First-principles data

[r2SCAN] TiTaMnCo (P4mm): magnitude of the Co spin magnetic moment with spin-orbit coupling = 1.36 μ_B, net spin magnetic moment including spin–orbit interaction = 0.99 μB per formula unit
[r2SCAN] monoclinic Ba2Hg(BO3)2 (C2/m, no. 12): O 2p orbital occupancy per atom = 5.1, DOS-weighted average of E − E_VBM over occupied O 2p states = -2.88 eV
[HSE06] triclinic C6H9ClN2O6P2 (P-1, no. 2): calculated direct band gap = 3.38 eV, calculated electronic band gap E_g with SOC included = 3.36 eV
[r2SCAN] hexagonal GdCd2 (P6/mmm, no. 191): calculated band gap E_g = 0.00 eV
[r²SCAN+rVV10] orthorhombic SnF4 (Ccce, no. 68): m_dh* = 12 m₀, valence-band effective DOS at room temperature = 1.1e+21 cm^-3, splitting of the top two valence bands = 0.00 eV
[r2SCAN] orthorhombic HfPdSb (Pnma, no. 62): N(E_F) = 0.33 per eV per atom
[r²SCAN with spin–orbit coupling] tetragonal Ni4PtCu4 (I4/mmm, no. 139): magnetocrystalline anisotropy K = 1.33 MJ/m³, magnetocrystalline anisotropy (MCA) = 0.21 meV per magnetic atom
[r²SCAN+rVV10] orthorhombic Na2PuAgSb2 (Pmc21, no. 26): Pu 6d orbital occupancy per atom = 2.4, Pu 5f orbital occupancy per atom = 5.4, DOS-weighted average of E − E_F over occupied Pu 5f states = -1.22 eV, Ag 4d orbital occupancy per atom = 9.8, DOS-weighted average of E − E_F over occupied Ag 4d states = -4.85 eV, Sb 5s orbital occupancy per atom = 1.6
[r2SCAN] hexagonal NaLiCO3 (P-62m, no. 189): ΔH_f = -1.94 eV per atom
[r²SCAN+U] monoclinic YMoO4 (C2/c, no. 15): electron mass 18° off the ab-plane normal = 0.86 m₀, electron effective mass m_e* along the b direction = 1.4 m₀, m_e* (18° from [100]) = 2.3 m₀
[r²SCAN+U] MgMo2O2(PO4)2 (P1): mean-field estimate of the ordering temperature = 223 K, paramagnetic Curie temperature θ_p = 134 K, spin wave (SW) bandwidth W_SW = 154 meV
[r2SCAN] orthorhombic MnFeAlB2 (Amm2, no. 38): B_0 = 194 GPa
[HSE06] monoclinic Tb3NTe3 (P21/c, no. 14) (remark: 4f levels left out): calculated direct band gap = 1.73 eV, calculated electronic band gap E_g with SOC included = 1.55 eV, calculated spin-orbit-corrected direct band-gap energy = 1.56 eV
[r²SCAN with spin–orbit coupling] monoclinic YAg3P2S8 (C2/c, no. 15): spin splitting of the valence band = 0.00 meV, valence-band spin-splitting coefficient α = 0.00 eV Å, conduction band spin-splitting energy = 0.00 meV, conduction-band spin-splitting constant α = 0.00 eV Å
[r²SCAN+rVV10] rhombohedral Mg6Sb5 (R-3c, no. 167): calculated electronic band gap E_g with SOC included = 0.00 eV
[r2SCAN] tetragonal Ca2Ir4CuGe3 (P-4m2, no. 115): ratio of absorption cross-section to particle volume for a small sphere suspended in water at wavelengths of 400 to 700 nm = 18 μm²/μm³, ratio of absorption cross-section to particle volume for a small sphere suspended in water at wavelengths of 700 to 1350 nm = 5.0 μm²/μm³
[r²SCAN+rVV10] triclinic NaFeCl14 (P1, no. 1): calculated direct band gap = 1.02 eV
[r²SCAN+rVV10] Bi2Se2IBr (P3m1): ΔH_f = -0.55 eV per atom
[r2SCAN] tetragonal Ba3TaNb4O15 (P4/mbm, no. 127): cell volume per atom = 13.9 A^3/atom
[r²SCAN+rVV10] monoclinic Rb2UO2I4 (C2/m, no. 12): splitting of the top two valence bands = 0.22 eV
[r2SCAN] monoclinic Mg3Au2Zn4 (C2/m, no. 12): reflectance at 450 nm = 70 %, reflectance at 550 nm = 72 %, reflectance at 633 nm = 74 %, reflectance at 650 nm = 75 %
[r2SCAN] tetragonal Ti2V2Co (I4/mmm, no. 139): modulus of elasticity in shear = 63.4 GPa, E-modulus = 168 GPa, Poisson's ratio (μ) = 0.32, ρ = 6.12 g/cc, bulk modulus under hydrostatic loading = 158 GPa, universal anisotropy index (5G_V/G_R + K_V/K_R − 6) = 0.22
[r2SCAN] cubic Rb2Pb2O3 (I213, no. 199): O 2p orbital occupancy per atom = 5.1, DOS-weighted average of E − E_VBM over occupied O 2p states = -2.12 eV
[HSE06] Cu2AsSe3 (Fdd2): calculated band gap E_g = 0.00 eV